First-principles data

formula	space group	system	method	result
monoclinic C4H8O2S2	P2_1/c, no. 14	-	r2SCAN+rVV10 shifted to the HSE06 gap	static refractive index n(0) 1.71; ε∞ 2.92; n at 589 nm 1.73; long-wavelength refractive-index anisotropy 0.097; optical birefringence at 589 nm 0.102; constringence 49
rhombohedral AmRa2SbO6	R-3m, no. 166	-	r²SCAN	formation enthalpy -2.68 eV atom⁻¹
monoclinic Zn11AuHf	C2/m, no. 12	-	r²SCAN	compression modulus 113 GPa
monoclinic UK3I2Br6	C2/m, no. 12	-	r2SCAN+U	average volume of potassium atoms by Bader partitioning 23.8 Å^3; average volume of uranium atoms by Bader partitioning 18.9 Å^3; average volume of iodine atoms by Bader partitioning 66.4 Å^3; average volume of bromine atoms by Bader partitioning 41.7 Å^3
tetragonal Al7ZnEu2	P4mm, no. 99	-	r²SCAN	computed E_gap 0.00 eV
C4H10Cu2I2N2	C2/c	-	r2SCAN+rVV10	⟨q_Bader⟩(N) -1.09 e; ⟨q_Bader⟩(H) 0.10 e; ⟨q_Bader⟩(Cu) 0.41 e; ⟨q_Bader⟩(C) 0.31 e; ⟨q_Bader⟩(I) -0.45 e
CmZnAsO	P4/nmm	-	r²SCAN	maximum spin moment within an atomic sphere 6.34 Bohr magnetons
tetragonal InPt2MgBa	I-4m2, no. 119	-	r²SCAN	modulus of rigidity (G) 24.4 GPa; modulus of elasticity in tension 66.3 GPa; Poisson's coefficient ν 0.36; mass density 9.45 g/cm^3; B 77.2 GPa; universal anisotropy index A^U 0.09
tetragonal Rh5Ti2MgB2	P4/mbm, no. 127	-	r²SCAN	magnitude of the Ti quadrupole coupling constant 11.5 MHz; position of the highest-frequency peak in the titanium NQR spectrum 2.36 MHz; Vzz at the B nucleus 0.35 ×10²¹ V/m²; (Vxx − Vyy)/Vzz at the B site 0.75; magnitude of the B quadrupole coupling constant 0.342 MHz; position of the highest-frequency peak in the boron NQR spectrum 0.186 MHz
monoclinic ReCsCl2F6	P2_1/c, no. 14	-	r²SCAN	occupation n_5p per Cs atom 6.0; centre of gravity of the occupied Cs 5p states with respect to the top of the valence band -7.52 eV; occupation n_5d per Re atom 4.0; centre of gravity of the occupied Re 5d states with respect to the top of the valence band -4.99 eV; occupation n_3p per Cl atom 4.8; centre of gravity of the occupied Cl 3p states with respect to the top of the valence band -4.05 eV
La4SnCBi	Cmcm	-	r²SCAN	magnitude of the Bi quadrupole coupling constant 142 MHz; position of the highest-frequency peak in the bismuth NQR spectrum 22.5 MHz
Ta2NbRu	Fm-3m	99Ru Mössbauer spectrum	r²SCAN	δIS (Ru, rel. to Ru metal) 0.04 mm/s; quadrupole coupling eQV_zz at the Ru site 0.00 mm/s
monoclinic SnNiAc2O6	P2_1/c, no. 14	-	r2SCAN+U	CBM effective mass 1.40 m_0
Rb3Tm3ThTe8	R-3m	-	r2SCAN+rVV10	in-plane (ab) hole effective mass 0.45 m_0; hole mass parallel to the c-axis 7.5 m_0
rhombohedral LaLiSe2	R-3m, no. 166	-	r2SCAN+rVV10	mean atomic volume 25.7 Å³/atom
Co8PdS8	Fm-3m	-	r²SCAN	maximum spin moment within an atomic sphere 0.54 Bohr magnetons
Rb2Rh3S4	Fmmm	-	r²SCAN	modulus of rigidity (G) 14.6 GPa; modulus of elasticity in tension 37.3 GPa; Poisson's coefficient ν 0.28; mass density 4.66 g/cm^3; B 22.9 GPa; universal anisotropy index A^U 2.8
monoclinic double perovskite HoSr2SbO6	-	-	r²SCAN	occupation n_5d per Ho atom 1.3; centre of gravity of the occupied Ho 5d states with respect to the top of the valence band -2.19 eV; occupation n_5s per Sb atom 0.7; centre of gravity of the occupied Sb 5s states with respect to the top of the valence band -7.04 eV; occupation n_5p per Sb atom 1.1; centre of gravity of the occupied Sb 5p states with respect to the top of the valence band -3.85 eV
monoclinic V4TiCoO12	C2, no. 5	-	r2SCAN+U	mh* along b 4.7 m_0; m* of holes at 5° from the a-axis 15 m_0; mh* (5° from c*) 27 m_0
CaIrPtAl2	P4/nmm	-	r²SCAN	average volume of calcium atoms by Bader partitioning 13.3 Å^3; average volume of iridium atoms by Bader partitioning 27.9 Å^3; average volume of platinum atoms by Bader partitioning 37.1 Å^3; average volume of aluminum atoms by Bader partitioning 6.8 Å^3
C24H24O18Yb2	P-1	-	r2SCAN+rVV10 shifted to the HSE06 gap	n (λ = 589 nm, E at 32° to b) 1.55; n (λ = 589 nm, E at 49° to a) 1.65; index of refraction at 589 nm for light polarized 38° from the c-axis 1.76
orthorhombic SnBiAgSe4	Imma, no. 74	-	r2SCAN+rVV10	Vzz at the Ag nucleus 3.17 ×10²¹ V/m²; (Vxx − Vyy)/Vzz at the Ag site 0.45; Vzz at the Bi nucleus 3.74 ×10²¹ V/m²; (Vxx − Vyy)/Vzz at the Bi site 0.86; magnitude of the Bi quadrupole coupling constant 38.1 MHz; position of the highest-frequency peak in the bismuth NQR spectrum 5.96 MHz
KLiMgS2	I-4m2	-	r²SCAN	modulus of rigidity (G) 12.3 GPa; modulus of elasticity in tension 32.2 GPa; Poisson's coefficient ν 0.31; mass density 2.01 g/cm^3; B 27.8 GPa; universal anisotropy index A^U 6.3
cubic ordered In0.25Al0.75Sb	P-43m, no. 215	-	r2SCAN+rVV10	elastic tensor component C11 81.2 GPa; elastic tensor component C12 40.9 GPa; elastic tensor component C44 37.6 GPa